Simulation summary

indium zinc oxide (amorphous, 1 In per 2 Zn), O atom (bonded to 2 In and 2 Zn at 1.92 to 2.33 Å), defect-free, quenched sample 5 by r2SCAN with semicore states (remark: such values missed their lab check; a learned potential made the glass) => ¹⁷O quadrupolar coupling constant C_Q -2.69 MHz
cubic BN, C–C defect pair (C_N–C_B), charge +1, spin 1/2, about Cs symmetry, nucleus: N with 4 B at 1.54 to 1.59 Å, 2.59 Å from the atom with the most spin, mean of 2 alike by DFT-HSE06 => ¹⁴N A-tensor eigenvalue of smallest magnitude 0.52 MHz, principal component of A(¹⁴N) with the second-largest magnitude 0.58 MHz, principal ¹⁴N hyperfine coupling constant of largest magnitude 10.7 MHz, core polarisation term of the ¹⁴N isotropic HFCC -3.19 MHz
otherwise clean InP(110), reaction C2H5* → C2H5(g) (desorption of a radical) at a surface In atom, a neighbouring P bears nothing, 1.47 nm² cell by HSE06-D3(BJ)//r2SCAN+rVV10 (remark: not checked against measurements) => E_desorption 0.89 eV
surface decomposition of AlH₂F* to AlH₂* + F* on the Al termination of Ni₂Al₃(101̄1) by harmonic transition-state theory on r2SCAN+rVV10//rev-vdW-DF2 (remark: the same calculation in rev-vdW-DF2 missed its lab check on barriers) => log10 of the forward rate constant in s⁻¹ at 200 °C 9.0, log10 of the forward rate constant in s⁻¹ at 300 °C 9.7, log10 of the forward rate constant in s⁻¹ at 400 °C 10.2, log10 of the site-normalized backward rate constant in s⁻¹ at unit coverages, 300 °C 10.1, log₁₀ of the surface reaction probability per collision from the gas phase at 300 °C 0.0
OsAl in Pm-3m, free-standing 4.03 nm thick (110) film, 19 atomic layers, 300 K, current along [001] by PBEsol on rescaled r2SCAN geometries (remark: not checked against measurements) => ballistic Landauer conductance per width 61.2 G₀/nm, ballistic Landauer conductance per cross-sectional area G/A 1.18 ×10¹⁵ S/m², area-normalized ballistic conductance relative to bulk 0.931, σ/σ_bulk in the constant relaxation time approximation with τ = τ_bulk 0.797
CoCl₂(101̄4) plus one CoCl₂ unit, reaction Co(Me2amd)* + Cl* → CoCl(Me2amd)(g) (Me2amd = N,N'-dimethylacetamidinate) at the added Co atom (originally bonded to 4 Cl), 1.49 nm² cell by r2SCAN+rVV10 (remark: not checked against measurements; another spin state is close in energy) => E_des(etch product) 2.00 eV
decomposition of adsorbed CCHCH₂CHCCHCHCO to adsorbed CHCHCCHCH₂CHC and adsorbed CO on the Pt(111) surface by r2SCAN+rVV10//rev-vdW-DF2 (remark: the same calculation in rev-vdW-DF2 missed its lab check) => transition-state energy relative to the adsorbed reactant 0.89 eV
amorphous HfO2 with 6.7 OH per nm², then modified (added HCl: 3.3 per nm²), recoil ejection of HfCl(OH2) from the surface, kick along the outward normal to the group fragment of 1 Hf, 1 Cl, 1 O and 2 H as a whole, which has 5 Hf-O bonds to the surface and whose Hf lies 2.37 Å below the highest atom, 1.19 nm² cell at 0 K by DFT-r2SCAN (remark: not checked against measurements; a learned potential made the glass) => frozen-atom removal energy (to take neutral fragment of 1 Hf, 1 Cl, 1 O and 2 H far away with every atom frozen) 20.05 eV
bare (100)-oriented TiC surface, ordered monolayer of the carboxylic acid C9H18O2 (R-COOH → RCOO* + ½ H2, R = octyl), 4.29 molecules per nm², 2 per cell by r2SCAN+rVV10 on rev-vdW-DF2 geometries (remark: not checked against measurements) => monolayer formation energy per molecule from the uncoated substrate and the vapor (negative values favorable) -1.67 eV, Φ_bare 4.55 eV
ZB GaAs, vacancy–Ga defect pair (V_As–Ga_As), charge -1 by DFT-r2SCAN (remark: such values missed their lab check, which had only other elements; one k-point can split like atoms by about 0.3 eV) => Ga 2p EB(defective) − EB(pristine) in the initial-state picture for an atom 1.6 Å from the defect centre -0.46 eV, Ga 2p EB(defective) − EB(pristine) in the initial-state picture for an atom 2.0 Å from the defect centre -2.07 eV, Ga 2p EB(defective) − EB(pristine) in the initial-state picture for an atom 3.0 Å from the defect centre 0.29 eV, initial-state Ga 2p BE shift vs. pristine bulk (one atom at 3.1 Å from the defect center, lower-valued of 2 distinct environments there) -1.02 eV, Ga 2p BE shift vs. defect-free bulk in the initial-state approximation (single atom 3.1 Å from the defect centre, higher-valued of 2 environments at this distance) -0.91 eV, Ga 2p EB(defective) − EB(pristine) in the initial-state picture for an atom 3.5 Å from the defect centre 0.52 eV
gas-phase dissociative ionization e⁻ + SeMe(OtBu) → Se(OtBu)⁺ + CH3 + 2 e⁻ by ωB97M-V//ωB97X-D3(BJ) (remark: not checked against measurements) => thermochemical threshold at 0 K 10.71 eV
Mo in #229, Cl-O pair (Cl on Mo's site and interstitial O), 108-site supercell, 2.36 Å apart, sharing no host neighbours, O beside 5 Mo by DFT-r2SCAN => shortest oxygen-molybdenum distance 1.99 angstrom
amorphous In-Ga-Zn oxide (In:Ga:Zn = 4:1:1), O atom (bonded to 3 In and 1 Zn; 2.96 Å from the defect) at interstitial H (charge +1; as a hydroxyl; nearest metals Zn at 2.3 Å, Ga at 2.5 Å, In at 2.6 Å, In at 3.4 Å and In at 3.4 Å) by LAK on r2SCAN geometries (remark: such values missed their lab check; a learned potential made the glass; includes a lasting rearrangement of the glass) => ¹⁷O quadrupolar coupling constant C_Q 3.15 MHz
AlN in F-43m, in shear on (111) along [-1-12], other stresses relaxed by HSE06 on r2SCAN geometries (remark: past the first instability in r2SCAN; on a coarse k-mesh that may miss the band edges) => band-gap energy at the highest point of the r2SCAN stress–strain curve 2.95 eV
zircon-type HfSiO₄, P incorporated on the O sublattice (P_O) by DD-RSH-CAM (remark: an unsure finite-size correction; this method missed its lab check) => charge-state transition level (7+/5+) referenced to the VBM 2.64 eV, charge-state transition level (7+/5+) under the CBM 6.25 eV
Ge_W substitutional defect in amorphous W₆₄B₂₀N₁₆, mean over sites by PBEsol on r2SCAN geometries (remark: not checked against measurements; a learned potential made the glass; only 2 sites gave a value; sites were chosen for an easy hop of the host's atom) => binding energy with an adjacent tungsten vacancy, positive when binding is favorable 0.28 eV, Em into a neighbouring V_W 0.22 eV, vacancy-hop activation energy relative to W self-diffusion (migration barrier difference minus binding energy) -0.79 eV